{"formula": "RbK2Na6Bi3", "sg": "P-3m1", "xc": "r²SCAN+rVV10", "wavenumber of the strongest IR band [cm-1]": 82, "IR intensity of the strongest mode [km/mol per formula unit]": 603, "ΣI_IR/V (all modes) [km/mol per Å³]": 3.71, "relative contribution of the strongest band to the total infrared intensity [%]": 45, "maximum zone-center phonon frequency without the nonanalytic correction [cm-1]": 172}
{"formula": "hexagonal Sb2Te", "sg": "P-3m1", "xc": "r²SCAN+D4", "compression modulus [GPa]": 37}
{"formula": "Sn3Ba2Ge3", "sg": "P-6m2, #187", "case": "(0001) surface", "xc": "DFT (r2SCAN)", "specific surface energy [J/m2]": 0.38}
{"formula": "Mg8AgLu2LiS12", "sg": "F222, #22", "case": "temperature: 300", "xc": "DFT (r2SCAN)", "largest principal value of the r2SCAN BTE lattice thermal conductivity tensor at 300 K [W/(m·K)]": 2.16, "isotopically pure average lattice thermal conductivity at 300 K (r2SCAN, BTE) [W/(m·K)]": 1.71, "relative weight of four-phonon processes in the scattering of heat-conducting phonons at 300 K (r2SCAN Boltzmann transport) [%]": 18.0, "MFP below which phonons contribute 50% of κ_lat at 300 K (r²SCAN, BTE) [nm]": 22.6, "BTE-calculated LTC along the a axis at 300 K using r2SCAN [W/(m·K)]": 1.57, "lattice contribution to the thermal conductivity along b at 300 K (Boltzmann transport, r2SCAN meta-GGA) [W/(m·K)]": 2.16}
{"formula": "CrB-type ScSi", "sg": "Cmcm, #63", "xc": "DFT (r2SCAN)", "spectral bandwidth of optical hyperbolicity [eV]": 0.42, "CIELAB chroma C*ab": 4, "lightness in CIE L*a*b* colour space": 71, "a*": 0.00, "yellowness (b*)": -4, "smallest principal value of ħω_p [eV]": 2.37}
{"formula": "BeHf3B5", "sg": "P-62m, #189", "xc": "DFT (r2SCAN)", "cell volume per atom [Å³/atom]": 10.3}
{"formula": "Pd8Ge", "sg": "I4/mmm, #139", "xc": "DFT (r2SCAN)", "formation enthalpy [eV atom⁻¹]": -0.16}
{"formula": "InTeI", "sg": "Pmmn, #59", "xc": "optB86b-vdW", "formation enthalpy [eV atom⁻¹]": -0.28}
{"formula": "PtNiS2", "sg": "P42/m, #84", "xc": "DFT (r2SCAN)", "formation enthalpy [eV atom⁻¹]": -0.47}
{"formula": "Rb2(SeH)I", "sg": "R3m", "xc": "hybrid DFT (HSE06)", "calculated Eg^dir [eV]": 4.17, "calculated band gap in the presence of spin-orbit coupling [eV]": 4.00}
{"formula": "Nb3IrGa2O12", "sg": "P21/c, #14", "case": "(010) surface", "xc": "DFT (r2SCAN)", "specific surface energy [J/m2]": 1.11}
{"formula": "Mg4CuO5", "sg": "I4/m, #87", "xc": "r²SCAN+U", "cell volume per atom [Å³/atom]": 9.3}
{"formula": "Pb3Cd2O8", "sg": "P4332", "xc": "DFT (r2SCAN)", "shear modulus [GPa]": 22, "tensile modulus [GPa]": 60}
{"formula": "LuCl", "sg": "P-6m2, #187", "xc": "hybrid DFT (HSE06)", "calculated energy gap [eV]": 0.00}
{"formula": "SrPbNdCoTi2O9", "sg": "Ima2", "xc": "r²SCAN+rVV10", "crystallographic density Dx [g/cm^3]": 7.08, "E_hull (compound itself excluded from the hull) [meV/atom]": 31}
{"formula": "CuScSe2", "sg": "C2/m", "xc": "DFT (r2SCAN)", "net spin moment [μB per atom]": 0.00}
{"formula": "AlFe2Ge2", "sg": "P-4c2, #116", "xc": "DFT (r2SCAN)", "net spin moment [μB per atom]": 0.08}
{"formula": "Al8Cd5Mg3Ac4", "sg": "P-4m2, #115", "case": "spin-orbit: if heavy", "xc": "the Boltzmann equation for a metal (r²SCAN, scaled by Ziman's formula, with PBEsol's spin-orbit correction)", "phonon-limited resistivity at 77 K from the Ziman formula (r2SCAN, including any spin-orbit correction) [μΩ·cm]": 2.83}
{"formula": "Cr2O3F", "sg": "Pmn21, #31", "xc": "hybrid DFT (HSE06)", "calculated energy gap [eV]": 0.64}
{"formula": "Hg4Na", "sg": "I4/m, #87", "xc": "DFT (r2SCAN)", "formation enthalpy [eV atom⁻¹]": -0.18, "experiment": "Hg4Na (phase not stated): formation enthalpy -22.4 kcal/mol (298 K)"}
{"formula": "Li5SiSb4", "sg": "P4/m, #83", "xc": "DFT (r2SCAN)", "net spin moment [μB per atom]": 0.00}
{"formula": "Be3Mn", "sg": "P63/mmc, #194", "case": "(20-21) surface", "xc": "DFT (r2SCAN)", "work function φ [eV]": 4.63}
{"formula": "Te2SeO7", "sg": "Pmn21, #31", "xc": "r²SCAN+D4", "remark": "without LO-TO splitting", "top zone-centre optical mode [cm-1]": 909}
{"formula": "Pt4Y4O13", "sg": "Imm2, #44", "xc": "DFT (r2SCAN)", "formation enthalpy [eV atom⁻¹]": -2.22}